First-principles data

| Crystal | Space group | System | Theory | Surface energy of the most stable (100) termination in the B-rich limit [J/m2] | Φ_(100) for the lowest-energy termination at the B-rich limit [eV] |
|---|---|---|---|---|---|
| lanthanum hexaboride (LaB$_{6}$) | #221 | face: (1 0 0), rich: B | r²SCAN+rVV10 | 2.62 | 4.36 |